Within PET-OMAD-S (machine-learned potential), trigonal YAgSe2 (#156) (remark: without LO-TO splitting) is found to have a highest-frequency Γ mode without LO–TO splitting of 207 1/cm.
Within DFT-PBEsol, AgAlGeO4 (I-4) (remark: doubtful: two programs disagree under PBEsol) is found to have a lattice thermal conductivity perpendicular to the c axis at 300 K of 2.188 W/m-K.
Within DFT (r2SCAN), TaMo8 (I4/mmm) (+1.5% shear strain between [001] and [100]) is found to have a mean density of states in a window of roughly ±0.2 eV centred on E_F of 0.483 states/eV per atom, an elastic strain energy of 1.030 meV/atom and a σ_shear of 1.477 GPa.
Within r2SCAN+D3(BJ), hexagonal NaAgS (#194) (remark: doubtful: it includes the strain energy of another functional's geometry) is found to have a heat of formation of -0.7 eV atom⁻¹.
Within PET-OMat-S (machine-learned potential), trigonal Pb3GeSn2 (#156) (remark: without LO-TO splitting) is found to have a highest-frequency Γ mode without LO–TO splitting of 183 1/cm.
monoclinic InSbSeTe2 (#12) was studied in r2SCAN+D3(BJ), where its lattice parameter along the a axis equals 20.24 Å, its unit-cell edge length b equals 4.152 Å, its lattice parameter c equals 7.303 Å, its ρ equals 6.216 g cm⁻³, its mean nearest-neighbour distance equals 2.837 Å and its lattice parameter β (conventional cell) equals 96.30 degrees.
Within DFT (r2SCAN), tetragonal MgZn3O4 (#115) is found to have a V/N of 12 Å3/atom.
Within rVV10, Sc2Ge (P-3m1) is found to have a heat of formation of -0.2 eV atom⁻¹.
CsCaBN2 (I-4m2) was studied in PET-MAD-S 1.6 (machine-learned potential) (remark: without LO-TO splitting), where its highest-frequency Γ mode without LO–TO splitting equals 1632 1/cm.
Within DFT (r2SCAN), YNi2SiP (I4mm) is found to have a heat of formation of -1.0 eV atom⁻¹.
Ti2Nb3 (R-3m) was studied in SevenNet-0 (machine-learned potential) (remark: without LO-TO splitting), where its highest-frequency Γ mode without LO–TO splitting equals 156 1/cm.
Within hybrid DFT (HSE06), rhombohedral GdGa3O6 (#146) is found to have a heat of formation of -2.3 eV atom⁻¹.
cubic CuAlSn (#216) was studied in DFT (r2SCAN) (remark: without LO-TO splitting), where its highest-frequency Γ mode without LO–TO splitting equals 210 1/cm.
Within DFT (r2SCAN), cubic KAg2Sb (#225) (on the lattice of KNa2Sb) is found to have a mean density of states in a window of roughly ±0.2 eV centred on E_F of 0.139 states/eV per atom.
Within MACE-MPA-0 (machine-learned potential), triclinic Ag2Al2Se2TeS (#1) (at 6 GPa) is found to have a V/N of 23 Å3/atom.
Within DFT-PBEsol, BaCa2ZnO4 (Cmmm) is found to have an incompressibility of 99 GPa.
Within hybrid DFT (HSE06), NiC2N2SeS (Cm) is found to have a calculated band gap E_g of 2.3 eV.
tetragonal Li2TlAlSe4 (#82) was studied in PBEsol+D3(BJ), where its V/N equals 24 Å3/atom.
orthorhombic La2AuGe (#38) was studied in PET-OMat-S (machine-learned potential), where its lowest zone-centre optic mode frequency (negative when imaginary) equals 61.77 1/cm.
orthorhombic MnIr2 (#65) (+3.6% uniaxial strain along [010], other dimensions held) was studied in DFT-PBEsol (remark: without LO-TO splitting), where its highest-frequency Γ mode without LO–TO splitting equals 246 1/cm.
Within hybrid DFT (HSE06), orthorhombic TaRu5 (#38) is found to have a V/N of 14 Å3/atom.
Within rMS-RPBEl, hexagonal Ti3ZnN (#194) is found to have a heat of formation of -0.8 eV atom⁻¹.
monoclinic LuH2S2Cl (#11) was studied in DFT-PBEsol, where its conduction-band effective mass equals 0.63 m_e.
Experimentally, Mo3Ge (Pm-3n) has a formation enthalpy of -21 kJ/mol. A15 Mo3Ge (#223) was studied in rSCAN (remark: doubtful: it includes the strain energy of another functional's geometry), where its heat of formation equals -0.2 eV atom⁻¹.